Relaxed structures from a DFT study of the reaction Ga-O-H* + InMe3 → Ga-O-InMe2* + CH4 (next cycle's ligand exchange; following O-H* + GaMe3 → O-GaMe2* + CH4 and then O-GaMe2* + H2O → O-GaMe(OH)* + CH4 and then O-GaMe(OH)* + H2O → O-Ga(OH)2* + CH4; the grafted Ga is bonded to one O and one OH of the surface) on α-cristobalite SiO2(101) with 4.9 single silanols per nm²

They can include metastable forms, forms that only their symmetry keeps from distorting, and reference structures, such as a clean host or a free molecule. Many lattices were held, and may come from another functional. Learned potentials proposed many of the starting structures, and made any amorphous part.

A slab (3 C, 1 Ga, 26 H, 1 In, 66 O and 32 Si atoms), relaxed in r2SCAN+rVV10 with the first 40 atoms held:
129
Lattice="12.8567 0 0 -2.0524 12.6918 0 0 0 27.5" pbc="T T F"
H 7.08 2.814 6
H 3.353 5.987 6
H -0.375 9.16 6
H 8.755 12.333 6
H 1.73 0.184 6.474
H 10.859 3.357 6.474
H 7.132 6.53 6.474
H 3.405 9.703 6.474
O 5.86 1.102 7.332
O 2.133 4.275 7.332
O 11.262 7.448 7.332
O 7.535 10.621 7.332
Si 6.589 2.542 7.355
Si 2.862 5.715 7.355
Si -0.866 8.888 7.355
Si 8.264 12.061 7.355
Si 2.254 0.294 7.843
O 9.266 0.518 7.774
Si 11.383 3.467 7.843
O 5.539 3.691 7.774
Si 7.656 6.64 7.843
O 1.812 6.864 7.774
Si 3.929 9.813 7.843
O 10.942 10.037 7.774
O 0 2.816 7.898
O 9.129 5.989 7.898
O 5.402 9.162 7.898
O 1.675 12.335 7.898
Si 5.232 0.017 8.345
O 2.383 1.84 8.29
Si 1.505 3.19 8.345
O 11.512 5.013 8.29
Si 10.634 6.363 8.345
O 7.785 8.186 8.29
Si 6.907 9.536 8.345
O 4.058 11.358 8.29
O 7.806 2.577 8.414
O 4.078 5.75 8.414
O 0.351 8.923 8.414
O 9.48 12.096 8.414
Si 5.381 4.893 8.847
Si 1.65 8.065 8.849
Si 9.102 1.719 8.853
O 10.409 2.671 8.867
O 6.679 5.854 8.867
O 2.955 9.018 8.869
Si 10.78 11.239 8.857
O -0.774 12.194 8.867
O 5.237 0.683 9.811
O 1.541 3.801 9.839
O 10.674 7.007 9.823
O 6.909 10.18 9.827
O 8.875 1.15 10.348
O 5.209 4.306 10.34
O 1.453 7.467 10.34
O 10.592 10.674 10.363
O 9.242 5.317 11.224
O 1.761 11.697 11.222
Si 4.587 0.433 11.264
O 0.072 2.163 11.287
Si 0.893 3.56 11.295
Si 10.01 6.742 11.264
O 5.462 8.553 11.284
Si 6.265 9.967 11.287
O 3.561 1.627 11.632
O -0.114 4.788 11.609
O 8.978 7.937 11.6
O 5.261 11.169 11.654
Si 9.394 1.337 11.871
Si 5.701 4.529 11.865
Si 1.933 7.688 11.867
Si 11.081 10.855 11.9
O 10.858 0.681 12.028
O 7.171 3.92 12.124
O 3.404 7.06 12.12
O -0.293 10.258 12.116
O 5.824 6.108 12.207
O 2.078 9.253 12.224
O 9.552 2.901 12.257
Si 4.948 7.447 12.341
O -1.684 12.414 12.326
O 5.773 0.476 12.355
Si 12.377 1.099 12.38
O 2.041 3.575 12.433
Si 8.722 4.28 12.365
O 11.168 6.761 12.396
O 7.452 9.951 12.385
Si 1.258 10.65 12.363
Si 8.754 9.065 12.744
Si 3.399 2.756 12.793
O 4.64 3.793 12.822
Si -0.364 5.904 12.755
O 0.895 6.923 12.848
O 10.044 10.037 12.843
Si 5.02 12.305 12.801
O 8.365 0.587 12.865
O 12.534 1.818 13.83
O 8.946 4.975 13.826
O 1.556 11.283 13.806
O 5.116 8.051 13.87
H 9.853 4.932 14.166
O -0.698 5.174 14.173
H 6.027 8.215 14.163
O 8.373 8.336 14.153
O 4.697 11.639 14.227
O 3.339 2.112 14.272
H -0.324 4.293 14.308
H 8.71 7.441 14.286
H 2.816 1.318 14.422
H -0.018 1.266 14.57
H 3.995 8.84 14.734
Ga 3.046 11.246 14.831
H -0.698 12.414 14.882
H 0.571 9.228 15.348
O 3.352 9.368 15.294
H 2.549 8.854 15.48
C -0.877 12.678 15.929
H 1.442 1.029 16.13
H -1.937 12.526 16.16
C 0.445 9.262 16.436
O 2.448 11.985 16.382
H -0.495 8.743 16.649
H 1.232 8.69 16.942
H 3.103 12.24 17.037
In 0.353 11.336 17.16
C 0.776 11.799 19.237
H 3.081 0.163 19.355
H 1.612 11.196 19.602
H -0.088 11.589 19.872

A slab (3 C, 1 Ga, 26 H, 1 In, 66 O and 32 Si atoms), relaxed in r2SCAN+rVV10 with the first 40 atoms held:
129
Lattice="12.8567 0 0 -2.0524 12.6918 0 0 0 27.5" pbc="T T F"
H 7.08 2.814 6
H 3.353 5.987 6
H -0.375 9.16 6
H 8.755 12.333 6
H 1.73 0.184 6.474
H 10.859 3.357 6.474
H 7.132 6.53 6.474
H 3.405 9.703 6.474
O 5.86 1.102 7.332
O 2.133 4.275 7.332
O 11.262 7.448 7.332
O 7.535 10.621 7.332
Si 6.589 2.542 7.355
Si 2.862 5.715 7.355
Si -0.866 8.888 7.355
Si 8.264 12.061 7.355
Si 2.254 0.294 7.843
O 9.266 0.518 7.774
Si 11.383 3.467 7.843
O 5.539 3.691 7.774
Si 7.656 6.64 7.843
O 1.812 6.864 7.774
Si 3.929 9.813 7.843
O 10.942 10.037 7.774
O 0 2.816 7.898
O 9.129 5.989 7.898
O 5.402 9.162 7.898
O 1.675 12.335 7.898
Si 5.232 0.017 8.345
O 2.383 1.84 8.29
Si 1.505 3.19 8.345
O 11.512 5.013 8.29
Si 10.634 6.363 8.345
O 7.785 8.186 8.29
Si 6.907 9.536 8.345
O 4.058 11.358 8.29
O 7.806 2.577 8.414
O 4.078 5.75 8.414
O 0.351 8.923 8.414
O 9.48 12.096 8.414
Si 9.1 1.72 8.847
Si 5.381 4.893 8.845
O 10.41 2.668 8.867
O 6.678 5.854 8.864
Si 1.652 8.062 8.855
O 2.951 9.022 8.867
Si 10.784 11.241 8.86
O -0.771 12.197 8.867
O 5.199 0.612 9.843
O 1.57 3.83 9.826
O 10.663 7.026 9.814
O 6.908 10.188 9.821
O 8.84 1.161 10.336
O 5.221 4.284 10.331
O 1.47 7.457 10.344
O 10.63 10.701 10.382
O 0.073 2.198 11.21
O 9.183 5.391 11.227
Si 4.585 0.484 11.326
Si 0.885 3.599 11.262
Si 9.989 6.795 11.255
O 5.381 8.639 11.289
Si 6.22 10.026 11.271
O -0.139 4.816 11.55
O 1.726 11.781 11.505
O 3.6 1.734 11.604
O 8.996 8.023 11.588
O 5.261 11.282 11.582
Si 9.378 1.386 11.843
Si 5.701 4.584 11.847
Si 1.931 7.686 11.882
Si 11.056 10.929 11.932
O 10.844 0.724 11.96
O 5.834 6.172 12.097
O 9.55 2.957 12.195
O 7.155 3.959 12.163
O 3.404 7.086 12.162
O 2.024 9.262 12.202
Si 12.346 1.175 12.319
O -0.346 10.318 12.276
O -1.706 12.496 12.332
O 5.792 0.584 12.392
O 2.001 3.613 12.435
Si 8.71 4.327 12.363
O 11.154 6.785 12.378
Si 4.951 7.497 12.358
O 7.398 9.995 12.38
Si 1.223 10.626 12.529
Si -0.387 5.906 12.722
Si 8.715 9.136 12.733
Si 3.386 2.843 12.771
O 4.619 3.891 12.823
O 0.876 6.912 12.84
Si 5.033 12.367 12.781
O 8.375 0.656 12.87
O 9.974 10.15 12.855
O 12.424 1.98 13.738
O 8.979 4.989 13.83
O 5.207 8.028 13.877
H 9.903 4.96 14.126
O -0.74 5.12 14.107
H 6.129 8.199 14.126
O 8.355 8.391 14.14
O 1.548 11.026 14.071
O 3.193 2.156 14.228
H -0.447 4.197 14.156
H -1.262 8.659 14.227
O 4.759 11.645 14.173
H 8.731 7.514 14.285
H -0.11 1.479 14.5
H 3.95 1.719 14.634
H 1.541 0.683 14.926
Ga 3.277 10.973 14.943
H -1.821 12.136 15.05
H 4.059 8.82 15.191
C -1.217 8.325 15.262
H 11.127 7.367 15.358
H -0.178 8.19 15.565
C -1.016 12.656 15.572
O 3.443 9.367 15.704
H 11.142 9.055 15.903
In 0.472 11.232 16.125
O 2.502 12.217 16.153
H 0.645 0.449 16.469
H 2.953 12.252 17.003
H 1.617 9.021 17.152
C 0.907 9.728 17.581
H -0.004 9.227 17.905
H 1.374 10.22 18.439

A slab (3 C, 1 Ga, 26 H, 1 In, 66 O and 32 Si atoms), relaxed in r2SCAN+rVV10 with the first 40 atoms held:
129
Lattice="12.8567 0 0 -2.0524 12.6918 0 0 0 27.5" pbc="T T F"
H 7.08 2.814 6
H 3.353 5.987 6
H -0.375 9.16 6
H 8.755 12.333 6
H 1.73 0.184 6.474
H 10.859 3.357 6.474
H 7.132 6.53 6.474
H 3.405 9.703 6.474
O 5.86 1.102 7.332
O 2.133 4.275 7.332
O 11.262 7.448 7.332
O 7.535 10.621 7.332
Si 6.589 2.542 7.355
Si 2.862 5.715 7.355
Si -0.866 8.888 7.355
Si 8.264 12.061 7.355
Si 2.254 0.294 7.843
O 9.266 0.518 7.774
Si 11.383 3.467 7.843
O 5.539 3.691 7.774
Si 7.656 6.64 7.843
O 1.812 6.864 7.774
Si 3.929 9.813 7.843
O 10.942 10.037 7.774
O 0 2.816 7.898
O 9.129 5.989 7.898
O 5.402 9.162 7.898
O 1.675 12.335 7.898
Si 5.232 0.017 8.345
O 2.383 1.84 8.29
Si 1.505 3.19 8.345
O 11.512 5.013 8.29
Si 10.634 6.363 8.345
O 7.785 8.186 8.29
Si 6.907 9.536 8.345
O 4.058 11.358 8.29
O 7.806 2.577 8.414
O 4.078 5.75 8.414
O 0.351 8.923 8.414
O 9.48 12.096 8.414
Si 1.648 8.063 8.849
Si 9.108 1.721 8.851
O 10.409 2.676 8.865
Si 5.378 4.893 8.856
O 6.679 5.85 8.864
O 2.955 9.017 8.868
Si 10.78 11.236 8.855
O -0.775 12.193 8.865
O 5.231 0.683 9.815
O 1.536 3.832 9.823
O 10.676 7.015 9.816
O 6.904 10.155 9.839
O 1.429 7.459 10.33
O 10.577 10.653 10.347
O 8.942 1.151 10.359
O 5.194 4.329 10.36
O 0.119 2.146 11.244
O 9.198 5.352 11.201
Si 9.996 6.762 11.249
O 1.768 11.668 11.199
Si 4.552 0.417 11.253
Si 0.885 3.575 11.272
O 5.475 8.523 11.338
Si 6.285 9.924 11.308
O 3.542 1.606 11.65
O -0.152 4.772 11.603
O 8.979 7.97 11.577
O 5.286 11.152 11.662
Si 9.453 1.393 11.879
Si 5.674 4.52 11.898
Si 1.926 7.665 11.854
Si 11.098 10.839 11.873
O 10.907 0.765 12.15
O 7.157 3.921 12.123
O 3.392 7.021 12.06
O -0.286 10.214 12.055
O 9.555 2.958 12.248
O 2.091 9.229 12.208
O 5.784 6.086 12.302
Si 1.257 10.614 12.339
O -1.64 12.404 12.251
O 5.753 0.454 12.351
Si 12.47 1.105 12.387
O 2.042 3.615 12.398
Si 8.698 4.323 12.355
O 11.147 6.76 12.385
Si 4.907 7.437 12.406
O 7.467 9.952 12.409
Si -0.388 5.899 12.744
Si 5.052 12.359 12.699
O 8.381 0.628 12.836
Si 3.346 2.741 12.807
O 4.645 3.713 12.843
O 0.88 6.901 12.827
Si 8.782 9.067 12.757
O 10.059 10.056 12.839
O -0.14 1.775 13.85
O 8.925 5.029 13.809
O 1.514 11.269 13.769
O 4.961 8.075 13.911
H 0.768 1.729 14.189
O 2.977 2.104 14.239
H 9.829 4.978 14.158
O -0.749 5.19 14.166
H 8.734 7.39 14.24
O 8.462 8.313 14.161
O 4.666 11.746 14.195
H 5.833 8.138 14.324
H -0.325 4.348 14.368
H 3.58 1.537 14.775
H 5.358 11.337 14.778
H 6.877 10.33 14.921
Ga 2.814 11.498 14.977
H 3.503 9.261 15.267
O 4.5 0.392 15.735
H 6.937 11.894 15.777
O 3.343 9.996 15.879
C 6.794 10.814 15.901
H 7.681 10.457 16.436
H 5 0.601 16.53
H 5.176 7.476 17.011
In 5.165 10.193 17.308
C 5.257 8.114 17.897
H 6.695 0.141 17.986
H 3.197 11.833 18.315
H 6.205 7.885 18.39
C 4.289 11.876 18.382
H 4.443 7.859 18.576
H 4.546 11.849 19.444

A slab (3 C, 1 Ga, 26 H, 1 In, 66 O and 32 Si atoms), relaxed in r2SCAN+rVV10 with the first 40 atoms held:
129
Lattice="12.8567 0 0 -2.0524 12.6918 0 0 0 27.5" pbc="T T F"
H 7.08 2.814 6
H 3.353 5.987 6
H -0.375 9.16 6
H 8.755 12.333 6
H 1.73 0.184 6.474
H 10.859 3.357 6.474
H 7.132 6.53 6.474
H 3.405 9.703 6.474
O 5.86 1.102 7.332
O 2.133 4.275 7.332
O 11.262 7.448 7.332
O 7.535 10.621 7.332
Si 6.589 2.542 7.355
Si 2.862 5.715 7.355
Si -0.866 8.888 7.355
Si 8.264 12.061 7.355
Si 2.254 0.294 7.843
O 9.266 0.518 7.774
Si 11.383 3.467 7.843
O 5.539 3.691 7.774
Si 7.656 6.64 7.843
O 1.812 6.864 7.774
Si 3.929 9.813 7.843
O 10.942 10.037 7.774
O 0 2.816 7.898
O 9.129 5.989 7.898
O 5.402 9.162 7.898
O 1.675 12.335 7.898
Si 5.232 0.017 8.345
O 2.383 1.84 8.29
Si 1.505 3.19 8.345
O 11.512 5.013 8.29
Si 10.634 6.363 8.345
O 7.785 8.186 8.29
Si 6.907 9.536 8.345
O 4.058 11.358 8.29
O 7.806 2.577 8.414
O 4.078 5.75 8.414
O 0.351 8.923 8.414
O 9.48 12.096 8.414
Si 1.645 8.064 8.848
Si 9.107 1.718 8.859
O 10.409 2.673 8.867
Si 5.378 4.897 8.86
O 6.684 5.847 8.864
O 2.954 9.015 8.867
Si 10.78 11.237 8.852
O -0.774 12.194 8.864
O 5.23 0.655 9.831
O 1.532 3.826 9.825
O 10.656 7.001 9.824
O 6.973 10.161 9.828
O 1.398 7.469 10.327
O 10.58 10.652 10.341
O 8.92 1.152 10.369
O 5.189 4.385 10.384
O 0.076 2.153 11.234
O 9.239 5.305 11.241
O 5.481 8.478 11.191
O 1.726 11.681 11.249
Si 4.553 0.407 11.274
Si 0.862 3.571 11.266
Si 10 6.739 11.269
Si 6.305 9.872 11.258
O -0.162 4.777 11.593
O 8.964 7.929 11.612
O 5.269 11.084 11.561
O 3.583 1.629 11.662
Si 1.911 7.671 11.846
Si 9.402 1.342 11.908
Si 5.651 4.572 11.929
Si 11.072 10.852 11.872
O 3.387 7.035 11.999
O -0.321 10.213 12.09
O 10.876 0.752 12.159
O 7.128 3.968 12.151
O 2.061 9.234 12.217
O -1.656 12.419 12.242
O 9.465 2.897 12.328
Si 4.893 7.492 12.339
O 5.756 0.385 12.375
Si 12.437 1.11 12.382
O 2.013 3.596 12.397
Si 8.681 4.308 12.398
O 5.753 6.127 12.394
O 11.164 6.77 12.39
O 7.423 9.88 12.42
Si 1.219 10.613 12.378
Si -0.382 5.894 12.747
Si 5.031 12.226 12.66
O 8.354 0.5 12.84
Si 3.338 2.761 12.812
O 0.895 6.888 12.835
Si 8.776 9.046 12.779
O 10.008 10.091 12.818
O 4.61 3.764 12.859
O 4.967 8.373 13.715
O -0.171 1.787 13.841
O 8.902 5.027 13.845
O 1.46 11.232 13.831
H 4.913 10.446 14.095
O 4.631 11.386 14.069
H 0.733 1.727 14.188
O 2.989 2.119 14.245
H 9.805 5.006 14.194
O -0.733 5.174 14.165
O 8.598 8.346 14.224
H -0.342 4.309 14.339
H 8.616 7.382 14.268
H 5.363 8.025 14.528
H 3.672 1.61 14.748
Ga 2.811 11.569 14.962
O 4.823 0.601 15.455
H 6.479 8.994 15.839
H 2.41 9.5 16.043
O 3.058 10.205 16.14
H 5.433 0.823 16.167
H 5.323 7.727 16.41
H 5.41 12.453 16.532
C 5.961 8.571 16.705
H 6.734 8.16 17.359
C 5.184 12.172 17.566
In 4.728 10.041 17.77
H 6.399 0.08 17.94
H 6.059 12.442 18.164
H 3.079 8.356 19.204
C 3.499 9.342 19.417
H 2.678 10.037 19.607
H 4.087 9.259 20.334

A slab (3 C, 1 Ga, 26 H, 1 In, 66 O and 32 Si atoms), relaxed in r2SCAN+rVV10 with the first 40 atoms held:
129
Lattice="12.8567 0 0 -2.0524 12.6918 0 0 0 27.5" pbc="T T F"
H 7.08 2.814 6
H 3.353 5.987 6
H -0.375 9.16 6
H 8.755 12.333 6
H 1.73 0.184 6.474
H 10.859 3.357 6.474
H 7.132 6.53 6.474
H 3.405 9.703 6.474
O 5.86 1.102 7.332
O 2.133 4.275 7.332
O 11.262 7.448 7.332
O 7.535 10.621 7.332
Si 6.589 2.542 7.355
Si 2.862 5.715 7.355
Si -0.866 8.888 7.355
Si 8.264 12.061 7.355
Si 2.254 0.294 7.843
O 9.266 0.518 7.774
Si 11.383 3.467 7.843
O 5.539 3.691 7.774
Si 7.656 6.64 7.843
O 1.812 6.864 7.774
Si 3.929 9.813 7.843
O 10.942 10.037 7.774
O 0 2.816 7.898
O 9.129 5.989 7.898
O 5.402 9.162 7.898
O 1.675 12.335 7.898
Si 5.232 0.017 8.345
O 2.383 1.84 8.29
Si 1.505 3.19 8.345
O 11.512 5.013 8.29
Si 10.634 6.363 8.345
O 7.785 8.186 8.29
Si 6.907 9.536 8.345
O 4.058 11.358 8.29
O 7.806 2.577 8.414
O 4.078 5.75 8.414
O 0.351 8.923 8.414
O 9.48 12.096 8.414
Si 9.107 1.719 8.849
Si 1.651 8.066 8.843
Si 10.779 11.237 8.848
O 10.407 2.676 8.867
Si 5.378 4.892 8.857
O 6.68 5.849 8.866
O 2.956 9.02 8.866
O -0.776 12.193 8.865
O 5.258 0.696 9.811
O 1.512 3.819 9.836
O 10.648 6.992 9.834
O 6.935 10.159 9.835
O 8.929 1.115 10.341
O 1.458 7.466 10.325
O 10.57 10.63 10.327
O 5.19 4.328 10.361
O 1.767 11.669 11.118
Si 4.563 0.407 11.238
O 0.09 2.174 11.298
Si 0.885 3.586 11.308
O 9.21 5.331 11.27
Si 10.002 6.744 11.29
O 5.533 8.47 11.288
Si 6.306 9.89 11.289
O 8.993 7.957 11.649
O 5.265 11.085 11.635
O 3.561 1.592 11.651
O -0.114 4.804 11.672
Si 1.973 7.701 11.838
Si -1.731 10.838 11.835
Si 9.458 1.328 11.858
Si 5.691 4.486 11.896
O -0.264 10.188 11.989
O 10.911 0.684 12.101
O 7.167 3.866 12.092
O 3.43 7.042 12.064
O 9.564 2.89 12.226
O 2.148 9.268 12.176
O -1.592 12.405 12.178
O 5.809 6.048 12.32
Si 1.266 10.628 12.274
O 5.754 0.402 12.354
Si 12.46 1.068 12.385
O 2.063 3.593 12.415
Si 8.707 4.253 12.375
O 11.16 6.747 12.416
Si 4.96 7.414 12.382
O 7.462 9.945 12.417
Si 5.049 12.295 12.669
O 8.387 0.549 12.814
Si 3.365 2.716 12.817
O 4.665 3.686 12.849
Si -0.335 5.959 12.792
O 0.92 6.976 12.818
Si 8.805 9.107 12.778
O 10.087 10.085 12.822
O 1.508 11.344 13.676
O -0.227 1.631 13.891
O 8.889 4.861 13.87
O 5.074 8.106 13.868
H 0.674 1.694 14.239
O 3.016 2.067 14.249
O 8.468 8.474 14.237
O 4.681 11.623 14.166
H 9.771 4.8 14.256
O -0.606 5.353 14.272
H 5.925 7.987 14.312
H -0.233 8.806 14.545
H 5.298 10.967 14.521
H 9.127 7.903 14.643
H 3.602 1.463 14.747
H 0.159 5.155 14.822
H 2.314 6.348 14.925
Ga 2.769 11.334 14.944
H 3.674 9.144 15.029
C -0.226 9.139 15.586
H -0.287 10.231 15.598
O 3.217 9.722 15.664
O 4.525 0.194 15.788
C 2.32 6.441 16.015
H -1.132 8.757 16.071
H 1.714 5.63 16.439
H 3.343 6.284 16.367
H 5.09 0.404 16.536
In 1.514 8.371 16.671
C 1.928 9.113 18.673
H 1.898 10.207 18.687
H 2.915 8.79 19.012
H 1.187 8.754 19.393

A slab (3 C, 1 Ga, 26 H, 1 In, 66 O and 32 Si atoms), relaxed in r2SCAN+rVV10 with the first 40 atoms held:
129
Lattice="12.8567 0 0 -2.0524 12.6918 0 0 0 27.5" pbc="T T F"
H 7.08 2.814 6
H 3.353 5.987 6
H -0.375 9.16 6
H 8.755 12.333 6
H 1.73 0.184 6.474
H 10.859 3.357 6.474
H 7.132 6.53 6.474
H 3.405 9.703 6.474
O 5.86 1.102 7.332
O 2.133 4.275 7.332
O 11.262 7.448 7.332
O 7.535 10.621 7.332
Si 6.589 2.542 7.355
Si 2.862 5.715 7.355
Si -0.866 8.888 7.355
Si 8.264 12.061 7.355
Si 2.254 0.294 7.843
O 9.266 0.518 7.774
Si 11.383 3.467 7.843
O 5.539 3.691 7.774
Si 7.656 6.64 7.843
O 1.812 6.864 7.774
Si 3.929 9.813 7.843
O 10.942 10.037 7.774
O 0 2.816 7.898
O 9.129 5.989 7.898
O 5.402 9.162 7.898
O 1.675 12.335 7.898
Si 5.232 0.017 8.345
O 2.383 1.84 8.29
Si 1.505 3.19 8.345
O 11.512 5.013 8.29
Si 10.634 6.363 8.345
O 7.785 8.186 8.29
Si 6.907 9.536 8.345
O 4.058 11.358 8.29
O 7.806 2.577 8.414
O 4.078 5.75 8.414
O 0.351 8.923 8.414
O 9.48 12.096 8.414
Si 1.649 8.063 8.849
Si 9.109 1.721 8.851
O 10.409 2.677 8.866
Si 5.378 4.893 8.855
O 6.679 5.851 8.865
O 2.954 9.019 8.867
Si 10.781 11.236 8.855
O -0.774 12.195 8.866
O 5.224 0.677 9.819
O 1.526 3.842 9.818
O 10.669 7.016 9.817
O 6.902 10.165 9.835
O 1.442 7.457 10.331
O 10.59 10.651 10.348
O 8.945 1.148 10.358
O 5.197 4.319 10.355
O 9.172 5.383 11.219
O 1.73 11.713 11.246
Si 4.537 0.449 11.259
O 0.091 2.184 11.256
Si 0.864 3.609 11.267
Si 9.98 6.787 11.251
O 5.446 8.554 11.327
Si 6.265 9.948 11.298
O 3.544 1.659 11.635
O -0.166 4.815 11.588
O 8.975 8.009 11.568
O 5.272 11.185 11.642
Si 9.445 1.405 11.879
Si 5.67 4.539 11.892
Si 1.925 7.686 11.858
Si 11.09 10.862 11.879
O 7.145 3.931 12.143
O 3.387 7.046 12.1
O -0.3 10.234 12.106
O 10.896 0.78 12.173
O 9.546 2.974 12.228
O 2.082 9.256 12.185
O -1.646 12.432 12.23
O 5.79 6.11 12.257
O 5.736 0.48 12.359
Si 12.46 1.129 12.394
O 2.023 3.659 12.389
Si 8.688 4.336 12.364
O 11.127 6.789 12.392
Si 4.913 7.458 12.405
O 7.44 9.977 12.408
Si 1.247 10.632 12.372
Si -0.4 5.933 12.739
Si 8.762 9.102 12.749
Si 5.038 12.381 12.691
O 8.367 0.65 12.837
Si 3.329 2.788 12.796
O 4.626 3.761 12.847
O 0.866 6.938 12.829
O 10.034 10.096 12.841
O 8.929 5.014 13.827
O 1.524 11.237 13.821
O -0.136 1.777 13.862
O 5.028 8.074 13.911
O 8.426 8.346 14.15
H 0.784 1.756 14.176
O 2.948 2.142 14.219
H 9.838 4.969 14.159
O -0.756 5.219 14.16
O 4.654 11.752 14.183
H 8.776 7.456 14.274
H 5.921 8.131 14.278
H -0.296 4.402 14.383
H 3.57 1.595 14.763
H 5.354 11.38 14.779
H 6.831 10.269 15.025
Ga 2.813 11.603 15.003
H 3.391 9.395 15.631
H 7.005 11.948 15.61
O 4.519 0.546 15.659
C 6.818 10.91 15.914
O 3.339 10.238 16.103
H 5.027 0.792 16.439
H 7.713 10.602 16.467
In 5.215 10.604 17.441
H 6.771 0.639 17.599
H 5.327 7.878 17.711
C 4.44 12.483 18.234
H 3.351 12.437 18.337
C 5.221 8.687 18.438
H 4.289 8.539 18.989
H 6.051 8.616 19.144
H 4.847 12.685 19.228

A slab (1 Ga, 17 H, 66 O and 32 Si atoms), relaxed in r2SCAN+rVV10 with the first 40 atoms held:
116
Lattice="12.8567 0 0 -2.0524 12.6918 0 0 0 27.5" pbc="T T F"
H 7.08 2.814 6
H 3.353 5.987 6
H -0.375 9.16 6
H 8.755 12.333 6
H 1.73 0.184 6.474
H 10.859 3.357 6.474
H 7.132 6.53 6.474
H 3.405 9.703 6.474
O 5.86 1.102 7.332
O 2.133 4.275 7.332
O 11.262 7.448 7.332
O 7.535 10.621 7.332
Si 6.589 2.542 7.355
Si 2.862 5.715 7.355
Si -0.866 8.888 7.355
Si 8.264 12.061 7.355
Si 2.254 0.294 7.843
O 9.266 0.518 7.774
Si 11.383 3.467 7.843
O 5.539 3.691 7.774
Si 7.656 6.64 7.843
O 1.812 6.864 7.774
Si 3.929 9.813 7.843
O 10.942 10.037 7.774
O 0 2.816 7.898
O 9.129 5.989 7.898
O 5.402 9.162 7.898
O 1.675 12.335 7.898
Si 5.232 0.017 8.345
O 2.383 1.84 8.29
Si 1.505 3.19 8.345
O 11.512 5.013 8.29
Si 10.634 6.363 8.345
O 7.785 8.186 8.29
Si 6.907 9.536 8.345
O 4.058 11.358 8.29
O 7.806 2.577 8.414
O 4.078 5.75 8.414
O 0.351 8.923 8.414
O 9.48 12.096 8.414
Si 1.649 8.064 8.847
Si 9.108 1.72 8.855
O 10.408 2.677 8.864
Si 5.379 4.893 8.856
O 6.68 5.85 8.866
O 2.955 9.017 8.869
Si 10.779 11.238 8.854
O -0.774 12.192 8.866
O 5.235 0.676 9.817
O 1.542 3.828 9.826
O 10.665 7.015 9.819
O 6.918 10.156 9.833
O 1.438 7.46 10.332
O 10.57 10.661 10.349
O 8.934 1.153 10.358
O 5.191 4.345 10.366
O 0.094 2.158 11.241
O 9.184 5.361 11.214
O 1.749 11.698 11.235
Si 4.572 0.432 11.265
Si 0.878 3.575 11.271
Si 9.982 6.77 11.255
O 5.448 8.563 11.333
Si 6.261 9.97 11.291
O 3.561 1.636 11.634
O -0.147 4.786 11.591
O 8.97 7.98 11.591
O 5.28 11.21 11.59
Si 9.414 1.385 11.891
Si 5.66 4.549 11.904
Si 1.908 7.683 11.861
Si 11.071 10.857 11.88
O 7.137 3.95 12.149
O 3.375 7.057 12.12
O -0.314 10.23 12.076
O 10.882 0.774 12.157
O 9.528 2.958 12.247
O 2.059 9.247 12.217
O 5.767 6.12 12.3
O -1.665 12.421 12.264
O 5.75 0.467 12.373
Si 12.438 1.122 12.388
O 2.022 3.603 12.413
Si 8.686 4.327 12.366
O 11.137 6.763 12.39
Si 4.901 7.476 12.4
O 7.437 9.976 12.4
Si 1.226 10.637 12.357
Si -0.396 5.9 12.739
O 8.355 0.63 12.848
Si 3.348 2.75 12.801
O 0.862 6.921 12.837
Si 8.746 9.093 12.751
O 10.031 10.071 12.844
Si 5.04 12.315 12.761
O 4.621 3.756 12.853
O -0.166 1.807 13.846
O 8.922 5.025 13.824
O 1.477 11.235 13.818
O 5.005 8.126 13.915
H 0.741 1.745 14.186
O 3.003 2.091 14.234
H 9.83 4.98 14.158
O -0.731 5.173 14.159
H 5.912 8.294 14.217
O 8.386 8.356 14.159
O 4.721 11.606 14.165
H -0.371 4.287 14.294
H 8.701 7.451 14.275
H 3.594 1.489 14.735
Ga 2.997 11.577 14.735
H 3.91 9.214 14.887
H 2.418 9.197 15.359
O 3.241 9.699 15.436
O 4.573 0.276 15.782
H 5.327 0.688 16.215
